{"formula": "cyclo[CH2CH2CH2CHCHCH] adsorbed on Si/Ti-terminated Ti5Si3(0001)", "xc": "optB88-vdW//rev-vdW-DF2", "remark": "the same calculation in rev-vdW-DF2 missed its lab check; the program warned about an electronic state", "formation energy with CH₄(g) and H₂(g) as reference states [eV]": 3.81}
{"formula": "incoming C atom adsorbed on Ru(0001) with 3.9 C per nm² already on the surface", "case": "surface cell area 1.02 nm²", "xc": "optB88-vdW//rev-vdW-DF2", "remark": "the same calculation in rev-vdW-DF2 missed its lab check on clean surfaces; the layer rearranges into a higher form than its reference, and a lower one may exist; the search may have missed a lower arrangement of the layer", "formation energy with CH₄(g) and H₂(g) as reference states [eV]": 2.02, "change in adsorption energy relative to the clean surface (positive = weaker binding) [eV]": 0.87}
{"formula": "CHOH on C₆H₆/Mo(110) at a precoverage of 1.7 C₆H₆/nm²", "case": "surface cell area 1.75 nm²", "xc": "r2SCAN+rVV10//rev-vdW-DF2", "remark": "the same calculation in rev-vdW-DF2 missed its lab check on clean surfaces", "formation energy taking CH₄(g), H₂O(g) and H₂(g) as reference states [eV]": 1.16}
{"formula": "CCF3 adsorbed on Rh(100)", "xc": "optB88-vdW//rev-vdW-DF2", "remark": "the same calculation in rev-vdW-DF2 missed its lab check", "formation energy taking CH₄(g), HF(g) and H₂(g) as reference states [eV]": 2.65}
{"formula": "single hydrogen atom at an oxygen vacancy site in amorphous In-Ga-Mg oxide, cation ratio In:Ga:Mg = 1:1:1", "case": "site mean, E_F set to the CBM, μ values = ½E(O₂) and ½E(H₂)", "xc": "r2SCAN", "remark": "a learned potential made the glass; not checked against measurements; some of its traps are shallow in r2SCAN, and may ionise in a larger cell", "formation energy of the defect in the -1 charge state [eV]": 4.58}
{"formula": "Zr(MeCp)2 adsorbed on Al-terminated D023-ZrAl3(110)", "xc": "RPBE//rev-vdW-DF2", "remark": "the same calculation in rev-vdW-DF2 missed its lab check", "E_f [reference phases: Zr(s), CH₄(g), H₂(g)] [eV]": 12.74}
{"formula": "interstitial silicon near the interface of SiO₂ on Si₃N₄", "case": "6.6 Å into the amorphous Si3N4 from interface 2, bonded to 4 N at charge +4, bonded to 1 H + 2 N + 1 Si at charge -2, Fermi level at the VBM of amorphous Si3N4, against Si", "xc": "HSE06", "remark": "one site in one model; includes a wider rearrangement of the stack; its rebonding leaves an atom further out short of a bond; the defect moves or rebonds away from this site; not converged with the cell's size; not checked against measurements", "formation energy, charge state +4 [eV]": -5.41}
{"formula": "cyclo[CCHCHCHCH] adsorbed on Ir(111) precovered with 3.9 N per nm²", "case": "1.03 nm² cell", "xc": "RPBE//rev-vdW-DF2", "remark": "the same calculation in rev-vdW-DF2 missed its lab check on clean surfaces", "formation energy with CH₄(g) and H₂(g) as reference states [eV]": 6.96, "change in adsorption energy relative to the clean surface (positive = weaker binding) [eV]": 0.28}
{"formula": "Hf(MeCp)2(NH) adsorbed on Hf/N-terminated HfN(100)", "xc": "r2SCAN+rVV10//rev-vdW-DF2", "remark": "the same calculation in rev-vdW-DF2 missed its lab check; an adsorbate's ring lies on the surface, and has nearly left its metal", "formation energy relative to Hf(s), CH₄(g), NH₃(g) and H₂(g) [eV]": 9.03}
{"formula": "SiH2 adsorbed on Si-terminated Mo3Si(110) precovered with 14.8 Si per nm²", "case": "1.35 nm² cell", "xc": "RPBE//rev-vdW-DF2", "remark": "the same calculation in rev-vdW-DF2 missed its lab check on clean surfaces; the surface itself rearranges; an adsorbed state may be short-lived; the layer has a lower arrangement that the search missed", "formation energy with SiH₄(g) and H₂(g) as reference states [eV]": -0.29, "change in adsorption energy relative to the clean surface (positive = weaker binding) [eV]": 0.31}
{"formula": "CCHCC* on Al/Ru-terminated RuAl(110)", "xc": "RPBE//rev-vdW-DF2", "remark": "the same calculation in rev-vdW-DF2 missed its lab check", "formation energy with CH₄(g) and H₂(g) as reference states [eV]": 6.48}
{"formula": "aluminum vacancy near the Al₂O₃/Al₀.₂₅Ga₀.₇₅N(0001) interface", "case": "4.1 Å into the Al0.25Ga0.75N from interface 2, the N face, (000-1), of Al0.25Ga0.75N against Al2O3, at a site bonded to 4 N, Fermi level at the VBM of Al0.25Ga0.75N, against fcc Al", "xc": "HISS", "remark": "one site in one model; a hybrid's energy for a metal is a doubtful reference; not checked against measurements", "formation energy, charge state 0 [eV]": 9.89, "formation energy, charge state -1 [eV]": 11.80, "formation energy, charge state -2 [eV]": 14.26, "formation energy, charge state -3 [eV]": 17.15}
{"formula": "single Si vacancy in the near-interface region of Al₂O₃ on (001)-oriented Si", "case": "8.6 Å into the Si from interface 2, the lower (001) face of Si against Al2O3, at a site bonded to 4 Si, Fermi level at the VBM of Si, against Si", "xc": "r2SCAN", "remark": "one site in one model; a broken-symmetry spin state; not checked against measurements", "formation energy, charge state 0 [eV]": 4.03}
{"formula": "F_i point defect near the interface of a-HfO₂ on a-InGa₃Zn₂O₈", "case": "5.4 Å from interface 1 in a-InGa₃Zn₂O₈, bonded to 1 Ga for q = +1 and to 2 Zn for q = -1, E_F at the VBM of a-InGa₃Zn₂O₈, relative to F₂ molecules", "xc": "HSE06", "remark": "one site in one model; includes a wider rearrangement of the stack; the defect moves or rebonds away from this site; not checked against measurements", "formation energy, charge state +1 [eV]": -3.07}
{"formula": "vacant O site near the interface of the Hf₀.₅Zr₀.₅O₂/SiO₂ stack on the (001) face of Si", "case": "2.2 Å into the amorphous SiO2 from interface 4, the lower (001) face of Si against SiO2, at a site bonded to 2 Si, Fermi level at the VBM of Si, against O2 molecules", "xc": "r2SCAN", "remark": "one site in one model; a nearby site is lower; a lower state of another sort isn't counted; not checked against measurements", "formation energy, charge state +2 [eV]": 6.89}
{"formula": "SiH3SiH2SiH2 adsorbed on Co/Si-terminated CoSi(100) precovered with 8.5 Cl per nm²", "case": "1.17 nm² cell", "xc": "r2SCAN+rVV10//rev-vdW-DF2", "remark": "the same calculation in rev-vdW-DF2 missed its lab check on clean surfaces; the surface itself rearranges; the layer rearranges into a higher form than its reference, and a lower one may exist; the slab's lower magnetic state isn't used", "formation energy with SiH₄(g) and H₂(g) as reference states [eV]": 0.55}
{"formula": "Ta(N(CH3)2) adsorbed on Al-terminated Al3Ta(110) precovered with 17.2 Al per nm²", "case": "surface cell area 1.4 nm²", "xc": "RPBE//rev-vdW-DF2", "remark": "the same calculation in rev-vdW-DF2 missed its lab check on clean surfaces; the surface itself rearranges; an adsorbed state may be short-lived", "formation energy relative to Ta(s), CH₄(g), NH₃(g) and H₂(g) [eV]": 2.79, "change in adsorption energy relative to the clean surface (positive = weaker binding) [eV]": -0.13}
{"formula": "Zn_i near the amorphous SiO₂/amorphous InGaZnO₄ interface, model 2", "case": "0.7 Å into the amorphous SiO2 from interface 1, bonded to 4 O at charge +2, bonded to 4 O at charge 0, Fermi level at the VBM of amorphous InGaZnO4, against hcp Zn", "xc": "HSE06", "remark": "one site in one model; includes a wider rearrangement of the stack; a hybrid's energy for a metal is a doubtful reference; not checked against measurements", "formation energy, charge state +2 [eV]": -5.52, "formation energy, charge state 0 [eV]": -0.14}
{"formula": "Pt(cyclo[CH₂CH₂CHCHCH₂CHCHCH]) adspecies on the (111) surface of platinum", "xc": "RPBE//rev-vdW-DF2", "remark": "the same calculation in rev-vdW-DF2 missed its lab check", "E_f [reference phases: Pt(s), CH₄(g), H₂(g)] [eV]": 9.44}
{"formula": "NH₂ adsorbed on the mixed aluminum/cobalt-terminated (110) face of CoAl already covered with 6.6 Al(CH₃) species per square nanometer", "case": "surface cell area 0.91 nm²", "xc": "r2SCAN+rVV10//rev-vdW-DF2", "remark": "the same calculation in rev-vdW-DF2 missed its lab check on clean surfaces; the layer rearranges into a higher form than its reference, and a lower one may exist; the slab's lower magnetic state isn't used", "formation energy with NH₃(g) and H₂(g) as reference states [eV]": -0.15, "change in adsorption energy relative to the clean surface (positive = weaker binding) [eV]": 0.58}
{"formula": "O at an interstitial site in amorphous Ga-Zn oxide (Ga:Zn = 1:5 at. ratio)", "case": "site hosting a peroxide (O–O) dimer at q = 0, O neighbours Zn at 2.02, 2.03, 2.10 Å and O neighbours Zn at 1.96, 2.16 Å, n-type limit with E_F at the CBM, O chemical potential from ½O₂", "xc": "DD-PBE0", "remark": "a learned potential made the glass; not checked against measurements, and a related check on crystals missed; one site in one model; a lower form exists; includes a lasting rearrangement of the glass", "formation energy of the defect in the -2 charge state [eV]": -2.16}
{"formula": "Mo(NH3)I2 adsorbed on Mo/N-terminated β-Mo2N(001)", "xc": "RPBE//rev-vdW-DF2", "remark": "the same calculation in rev-vdW-DF2 missed its lab check; some starts fell apart, so it may be short-lived", "formation energy relative to Mo(s), HI(g), NH₃(g) and H₂(g) [eV]": -2.64}
{"formula": "N_O near the a-Al₂O₃/a-InGaZn₄O₇ interface", "case": "6.4 Å into the amorphous InGaZn4O7 from interface 1, at a site bonded to 1 Ga + 1 In + 2 Zn, Fermi level at the VBM of amorphous InGaZn4O7, against N2 molecules and O2 molecules", "xc": "r2SCAN", "remark": "one site in one model; includes a wider rearrangement of the stack; not converged with the cell's size; not checked against measurements", "formation energy, charge state +4 [eV]": 2.74, "formation energy, charge state +3 [eV]": 2.72}
{"formula": "adsorbed cyclo[CCH₂CHCHCHCH₂CH₂CH] on θ-phase CuAl₂(101) with Al/Cu termination", "xc": "r2SCAN+rVV10//rev-vdW-DF2", "remark": "the same calculation in rev-vdW-DF2 missed its lab check", "formation energy with CH₄(g) and H₂(g) as reference states [eV]": 8.78}
{"formula": "interstitial H near the interface of amorphous Al2O3 on ZnO(11-20)", "case": "0.8 Å into the ZnO from interface 1, bonded to 1 O at charge +1, bonded to 2 Zn at charge -1, Fermi level at the VBM of ZnO, against H2 molecules", "xc": "HISS", "remark": "one site in one model; not converged with the cell's size; its depth differs with its charge; not checked against measurements", "formation energy, charge state +1 [eV]": -2.83}
{"formula": "atomic Si adsorbed on Si-terminated TaSi2(10-12) precovered with 11.8 Si per nm²", "case": "surface cell area 1.53 nm²", "xc": "rev-vdW-DF2", "remark": "this method missed its lab check on clean surfaces; the surface itself rearranges", "formation energy with SiH₄(g) and H₂(g) as reference states [eV]": -0.18, "change in adsorption energy relative to the clean surface (positive = weaker binding) [eV]": 0.16}
{"formula": "CCCC(CF)O on Al/Cu-terminated η2-CuAl(001) (axis setting b < c < a)", "xc": "rev-vdW-DF2", "remark": "this method missed its lab check; the surface itself rearranges", "formation energy (gas-phase reference states: CH₄, H₂O, HF, H₂) [eV]": 9.03}
{"formula": "COH adsorbed on Si-terminated ZrSi2(021) (axes c < a < b)", "xc": "optB88-vdW//rev-vdW-DF2", "remark": "the same calculation in rev-vdW-DF2 missed its lab check", "formation energy taking CH₄(g), H₂O(g) and H₂(g) as reference states [eV]": 1.91}
{"formula": "interstitial C near the interface of Al2O3 on 4H-SiC(0001)", "case": "1.7 Å into the 4H-SiC from interface 2, the C face, (000-1), of 4H-SiC against Al2O3, bonded to 2 C at charge +2, bonded to 2 C + 1 Si at charge -2, Fermi level at the VBM of 4H-SiC, against graphite", "xc": "HSE06", "remark": "one site in one model; includes a wider rearrangement of the stack; the defect moves or rebonds away from this site; not converged with the cell's size; not checked against measurements", "formation energy, charge state +2 [eV]": 0.39, "formation energy, charge state +1 [eV]": 1.76, "formation energy, charge state 0 [eV]": 2.61, "formation energy, charge state -1 [eV]": 4.28, "formation energy, charge state -2 [eV]": 6.94}
{"formula": "SiH₂CH₃ on Ni/Si-terminated NiSi(111) with 1.9 dmap nm⁻² preadsorbed", "case": "1.54 nm² cell, dmap: 1-dimethylamino-2-propoxide", "xc": "RPBE//rev-vdW-DF2", "remark": "the same calculation in rev-vdW-DF2 missed its lab check on clean surfaces; the layer has a lower arrangement that the search missed", "formation energy taking CH₄(g), SiH₄(g) and H₂(g) as reference states [eV]": -0.16}
{"formula": "F on O's site in amorphous InGaZnO4 (cooled at 270 K/ps)", "case": "at an O site originally bonded to Ga at 1.80 Å, In at 2.16 Å, In at 2.17 Å, Fermi level at the conduction band minimum, against ½F2 and ½O2", "xc": "HSE06 (relaxed in HSE06)", "remark": "a learned potential made the glass; not checked against measurements; one site in one model; includes a lasting rearrangement of the glass", "formation energy of the defect in the +1 charge state [eV]": -0.75}
{"formula": "an O vacancy near the interface of amorphous La2O3 on amorphous SiO2", "case": "3.3 Å into the amorphous SiO2 from interface 2, at a site bonded to 2 Si, Fermi level at the VBM of amorphous La2O3, against O2 molecules", "xc": "HSE06", "remark": "one site in one model; not checked against measurements", "formation energy, charge state +1 [eV]": 4.39, "formation energy, charge state 0 [eV]": 5.02}